First-principles data

[r²SCAN+rVV10 on rev-vdW-DF2 geometries] (0001) plane of low quartz (α-SiO2) with a silanol number of 9.7 OH/nm² (all geminal), ordered monolayer of the silanetriol C12H25F3O3Si (O-H* + R-Si(OH)3 → O-Si(OH)2R* + H2O, R = 12,12,12-trifluorododecyl), 3.25 molecules per nm², 2 per cell (remark: not checked against measurements; the silanes aren't cross-linked): energy change per molecule on reaction of the gas with the uncoated surface (negative if energy is released) = -1.49 eV
[RPBE//rev-vdW-DF2] surface decomposition of CH3NH2* to CH3NH* + H* on the Si termination of CoSi2(111) (remark: not checked against measurements): ΔE_r (each adsorbed species calculated separately) = -0.09 eV
[ωB97M(2)//PBE0-D3(BJ)] gas-phase reaction Zr(NMe2)3(OPh) → Zr(NMe2)3 + OPh (remark: not checked against measurements): bond dissociation energy at 298 K (as an enthalpy) = 430.0 kJ mol⁻¹
[r2SCAN meta-GGA] amorphous In-Ga mixed oxide with a molar In-to-Ga ratio of 2:1, In atom (with a share of the trapped electrons; neighbours O at 2.05, 2.14, 2.18 and 2.20 Å; nearest metal In at 2.78 Å; 4.86 Å from the defect) at interstitial H (charge -1; as a hydroxyl; nearest metals Ga at 2.4 Å, In at 2.5 Å, Ga at 2.6 Å, In at 2.6 Å and In at 2.7 Å) (remark: a learned potential made the glass; metals trap two of the electrons, and in HSE06 such forms are almost never as stable as charge +1): number of s electrons gained within the atom's sphere on introducing the defect = 0.08
[LAK on r²SCAN geometries] low-density amorphous InGaZnO4 (4.75 g/cm³), Zn atom (bonded to 4 O; 3.43 Å from the defect) at interstitial H (charge -1; as H on metal; nearest metals Ga at 1.6 Å, Zn at 2.1 Å, Ga at 3.2 Å, Zn at 3.4 Å and In at 3.7 Å) (remark: such values missed their lab check; a learned potential made the glass; usually not the lowest form at this charge; the sign means little, as η is near 1): ⁶⁷Zn quadrupole coupling constant (C_Q) = 19.8 MHz
[HSE06-D3(BJ)//r²SCAN+rVV10] β-phase Si3N4(0001) at coverages of 6.0 NH2 nm⁻² and 6.0 NH nm⁻², reaction N-SiH2(NEt2)* + H → N-SiH(NEt2)* + H2 (hydrogen abstraction by a radical; following N-H* + SiH2(NEt2)2 → N-SiH2(NEt2)* + HNEt2; the grafted Si is bonded to one NH of the surface), 1.50 nm² cell: calculated HOMO–LUMO gap of the thin slab before reaction (including surface states) = 4.20 eV, energy of the slab's highest occupied state with respect to vacuum prior to reaction = -4.97 eV, slab LUMO energy relative to vacuum before the reaction step = -0.77 eV, calculated band gap of the thin slab after the reaction step (surface states included, any gas-phase product removed) = 2.65 eV, vacuum-referenced highest occupied level of the reacted slab once any volatile product has desorbed = -4.19 eV, slab LUMO energy relative to vacuum after the reaction step (any gaseous product removed) = -1.54 eV
[transition-state theory on rev-vdW-DF2//r²SCAN+rVV10] pristine Mo(110), reaction MoCl5 → MoCl4* + Cl* at a full inhibitor layer of acetic acid (bound by AcOH → C2H3O* + O* + ½ H2; 3.9 per nm²), less one molecule per cell,, 1.54 nm² cell, gas at 10 Pa (remark: not checked against measurements; an upper limit; the inhibitors move aside, over an unknown barrier; with estimated vibrations): log10 of the reaction probability per surface collision at 400 °C = 0.0
[r²SCAN+rVV10] Ni-doped m-HfO2 (P21/c), 9.38 cat% Ni, with 4.69% compensating O vacancies, stress-free, one quasi-random Hf29Ni3O61 cell: average Bader charge of Ni = 1.30 e, average Bader charge of Hf = 2.71 e, average Bader charge of O = -1.35 e
[r²SCAN+rVV10//rev-vdW-DF2] CNC(CH2)NC adsorbed on the Ru(0001) surface precovered with 9.8 × 10^14 O atoms/cm², 1.02 nm² cell (remark: the same calculation in rev-vdW-DF2 missed its lab check on clean surfaces): formation energy referenced to gas-phase CH4, NH3 and H2 = 7.72 eV, adsorption energy relative to that on the clean surface (positive = destabilized) = 1.88 eV
[transition-state theory on HSE06-D3(BJ)//r²SCAN+rVV10] amorphous HfO2 with 6.7×10¹⁴ OH/cm², reaction [C2H5O]* + HfI4 → I* + [C2H5O]HfI3 at a full inhibitor layer of ethanol (bound by EtOH + OH* → C2H5O* + H2O; 5.9 per nm²), less one molecule per cell,, 1.19 nm² cell, gas at 10 Pa (remark: not checked against measurements; in the adsorbed product the ligand only bridges to the surface; one patch of a glass that a learned potential made; with estimated vibrations): E_a,des of the gaseous product at 250 °C (Arrhenius) = 1.29 eV, log10 of the desorption rate constant of the gaseous product in s⁻¹ at 250 °C = 7.7
[transition-state theory on HSE06-D3(BJ)//r²SCAN+rVV10 with a ωB97M-V cluster correction] (2×1)-reconstructed Si(100) carrying one F on every dimer atom, etch step (*Si)SiF3 + *Ge-F → *Si + *Ge + SiF4(g) (SiF4 leaving, with a neighbour's F; once the site has reacted with 2 F2; Ge in place of one of the site's Si neighbours), 1.18 nm² cell (remark: r2SCAN+rVV10 missed its lab check on barriers): log10 k for crossing the barrier at 25 °C (k in s⁻¹) = -0.6, log10 k for crossing the barrier at 250 °C (k in s⁻¹) = 5.3, log10 k for crossing the barrier at 600 °C (k in s⁻¹) = 8.5
[LAK] GaLa3 (space group Pm-3m), r2SCAN structure (remark: the lattice has imaginary phonons at 295 K in one or more functionals): specific Sharvin conductance, (001) plane = 0.641 ×10¹⁵ S/m², specific Sharvin conductance, (110) plane = 0.658 ×10¹⁵ S/m², specific Sharvin conductance, (111) plane = 0.664 ×10¹⁵ S/m²
[ωB97M-V//PBE0-D3(BJ)] gas-phase reaction PtCl2(tmeda) → PtCl(tmeda) + Cl, tmeda: tetramethylethylenediamine (remark: not checked against measurements): bond dissociation energy at 298 K (as an enthalpy) = 391.6 kJ mol⁻¹, Δ_rG (298 K, 1 bar) = 344 kJ mol⁻¹, Δ_rG (500 K, 1 bar) = 312 kJ mol⁻¹, Δ_rG (700 K, 1 bar) = 280 kJ mol⁻¹
[transition-state theory with Eckart tunneling on PW6B95-D3(BJ)//ωB97X-D3(BJ)] the gas-phase reaction H2O + cyclo[OSiH2OSiH2OSiH2] → HOSiH2OSiH2OSiH2OH, second reactant: a molecular model of a siloxane ring of three Si; surface modeled: silica (remark: not checked against measurements): log10 k_HPL at 100 °C (k in cm³/molecule/s) = -27.8, log10 k_HPL at 200 °C (k in cm³/molecule/s) = -24.6, log10 k_HPL at 300 °C (k in cm³/molecule/s) = -22.5, log10 k_HPL at 400 °C (k in cm³/molecule/s) = -21.0
[harmonic transition-state theory on rev-vdW-DF2] the reaction Ta(CH3)4Cl* + H* → Ta(CH3)3Cl* + CH4* on Al-terminated Al3Ta(110) (remark: this method missed its lab check on barriers; a lower path, on which other bonds change too, may exist): log10 of the reverse rate constant in s⁻¹ at 300 °C, per site at unit coverages = -7.4
[DFT (PBEsol)] ferroelectric ZrO2 (space group Pca2_1) with lanthanum on 12.5% of the cation sites filling contiguous a-normal cation layers in succession and compensated by vacancies on 3.12% of the oxygen sites, stress-free, Zr28La4O62 cell, single domain, axis 1 the long one and 3 along the polarization as counted from fluorite (remark: not checked against measurements; a more distorted form of the stress-free polar phase is lower): piezoelectric stress coefficient e33 = -0.91 C m⁻², piezoelectric stress coefficient e31 = -0.27 C m⁻², piezoelectric stress coefficient e32 = -2.02 C m⁻², piezoelectric stress coefficient e15 = -0.04 C m⁻², piezoelectric stress coefficient e24 = 0.42 C m⁻²
[HSE06 on r²SCAN geometries] gallium mononitride (GaN) (space group P63mc), In substituting for Ga at a c-type threading screw dislocation (TSD), Burgers vector [0001], line along [0001], lowest core structure found, one defect per 10.4 Å of line (remark: not checked against measurements): thermodynamically stable defect charge state at the core, midgap Fermi level = 0.00 e, thermodynamically stable defect charge state in bulk, midgap Fermi level = 0.00 e
[PBE0-D3(BJ)] gaseous Al(CH3)2Cp: shortest Al-C distance from centre to ligand = 1.972 angstrom, longest Al-C bond length from the central atom to a ligand = 2.341 angstrom, q_IAO(Al) of the central atom = 1.17 e, central-atom Al net charge from Bader charge analysis = 2.33 e
[HSE06 hybrid DFT] a Si dangling bond (backed by two Ge and one Si) near the interface of HfO2/SiO2 on Si0.75Ge0.25(001) strained to Si, 0.6 Å into the Si0.75Ge0.25 from interface 4, the lower (001) face of Si0.75Ge0.25 against SiO2 (remark: one site in one model; one charge is only metastable; this method failed its lab check on Si and SiC): (+1/0) charge transition level above the VBM of Si0.75Ge0.25 = -0.30 eV
[r²SCAN+rVV10] antipolar orthorhombic (Pbca) Hf0.5Zr0.5O2 with Y on 12.5% of the cation sites, Ce on 6.25% of the cation sites and compensating vacancies on 3.12% of the O sites, stress-free, one quasi-random Hf13Zr13Y4Ce2O62 cell: average Bader charge of Y = 2.25 e, average Bader charge of Hf = 2.72 e, average Bader charge of Zr = 2.68 e, average Bader charge of Ce = 2.37 e, average Bader charge of O = -1.35 e
[DD-r²SCAN] 4H-SiC (space group P63mc), Al on C's site, in its lowest form at each charge (remark: the same atoms are lower as another defect; the spin is unsure; not checked against measurements): (0/+) defect level above the top of the valence band = 1.59 eV, dε(+1/0)/dP, referenced to the VBM = 9 meV/GPa, pressure dependence of the (+1/0) level depth below E_C, d(E_C − E_T)/dP = -6 meV/GPa
[r2SCAN meta-GGA] interstitial C at the asymmetric 35.4° grain boundary (1 -4 1)/(-11 -4 5) (Σ27) in fcc Cu, site ranked 2 of 65 from the most stable by a learned potential, 1.23 solute atoms per nm²: minimum C-Cu distance = 1.98 angstrom, Bader partial charge on the C solute = -1.00 e, C solute Voronoi volume = 8.0 Å3
[scalar-relativistic Hartree-Fock] isolated neutral Nb–W diatomic system, lowest electronic state found, relative to the separate atoms (remark: not checked against measurements; lacks spin-orbit coupling, which matters here): potential energy of interaction with the atoms 1.1 Å apart = 134.6 eV, potential energy of interaction with the atoms 1.2 Å apart = 82.26 eV, potential energy of interaction with the atoms 1.3 Å apart = 50.14 eV, potential energy of interaction with the atoms 1.4 Å apart = 30.41 eV, potential energy of interaction with the atoms 1.5 Å apart = 18.55 eV, potential energy of interaction with the atoms 1.6 Å apart = 11.59 eV
[PBE0-D3(BJ)//ωB97X-D3(BJ)] gas-phase dissociative electron attachment e⁻ + SiMe(NH2)3 → SiMe(NH2)2⁻ + NH2 (remark: not checked against measurements): thermochemical threshold E_th(0 K) = 3.95 eV
[TASK] interstitial H near the interface of SiO2 on the polar faces of GaN, 4.8 Å into the GaN from interface 2, the N face, (000-1), of GaN against SiO2, bonded to 1 N at charge +1, bonded to 3 Ga at charge -1 (remark: one site in one model; shallow levels aren't counted): stable charge state at the VBM of GaN = 1 e, stable charge q at the GaN conduction-band edge Fermi level position = -1 e
[r²SCAN+rVV10//rev-vdW-DF2] *CH3N → *CH2N + *H on the Hf/N-terminated HfN(100) facet (remark: the same calculation in rev-vdW-DF2 missed its lab check; the program warned about an electronic state): E_TS − E_IS, with the adsorbed reactant as initial state = 0.49 eV
[detailed balance with unit sticking on r²SCAN+rVV10//rev-vdW-DF2] Al(C2H5)2F* on Al/Rh-terminated RhAl(110) (remark: the same calculation in rev-vdW-DF2 missed its lab check on binding energies): log10 k_des(200 °C) in s⁻¹ = -3.9, log10 k_des(300 °C) in s⁻¹ = 0.1, log10 k_des(400 °C) in s⁻¹ = 2.8
[LAK + Boltzmann transport with a constant relaxation time] Heusler AgAuZn2, r2SCAN structure (remark: the same calculation in r2SCAN missed its lab check on Hall coefficients for a constant mean free path): low-field Hall coefficient R_0 at T = 295 K = 0.529 ×10⁻¹⁰ m³/C
[HSE06 hybrid DFT] bixbyite diindium trioxide (space group Ia-3), interstitial nitrogen, charge 0, spin 1/2, about C1 symmetry, nucleus: O with 4 In at 2.13 to 2.24 Å, 2.88 Å from the atom with the most spin: smallest-magnitude principal value of the ¹⁷O hyperfine tensor = -2.26 MHz, ¹⁷O principal hyperfine coupling constant (middle by magnitude) = -2.69 MHz, ¹⁷O principal hyperfine coupling constant (largest in magnitude) = -11.9 MHz, core contribution to the ¹⁷O Fermi contact term = 2.26 MHz
[PBEsol with a finer k-mesh on r²SCAN+rVV10 geometries] wurtzite Al0.67Sc0.33N(0001) sandwiched between short-circuited W-terminated WN(0001) electrodes, 8 cation planes thick, ordered alloy with zigzag chains of the rarer cation, NiAs-type WN strained to fit the film, abrupt single-domain model (remark: the same calculation in r2SCAN+rVV10 missed its lab check; includes any change in the interface's bonding): change in electron Schottky barrier height on polarization reversal (P away from minus toward the electrode) = -0.83 eV
[r²SCAN + harmonic transition-state theory] a regular Si-Si bond near the interface of SiO2 on Si(001), 0.2 Å into the amorphous SiO2 from interface 2, total charge 0, reaction: Si-Si + HCl → Si-Cl + H-Si (remark: one path at one site in one model; an end point may not be fully relaxed; more than one step, with one saddle converged; the path dips below its end; only H's modes are counted; no tunnelling; not checked against measurements): k_r,H/k_r,D at 125 °C = 2.7, k_r,H/k_r,D at 400 °C = 1.9
[r²SCAN+rVV10] 6-layer stack of InSe in AbbA BccB AbbA BccB AbbA BccB stacking, sites lettered from the bottom, anions in capitals (remark: not checked against measurements): CBM weight on layer 5 from the bottom = 17 %, CBM weight on layer 6 from the bottom = 10 %